Crystal & Case & Method & Remark & Activation barrier from the separately adsorbed reactants [eV] \\
\hline
reaction BF* + H* → HF* + B* on Rh(100) & - & r²SCAN+rVV10//rev-vdW-DF2 & the same calculation in rev-vdW-DF2 missed its lab check & 2.15 \\
Langmuir–Hinshelwood step acac(a) + H$_{2}$O$_{2}$(a) → Hacac(a) + OOH(a) over Pt(111) & Hacac: acetylacetone (enol), acac: acetylacetonate & RPBE//rev-vdW-DF2 & a lower minimum lies just before the saddle; the top lies below the separated reactants or products & 0.09 \\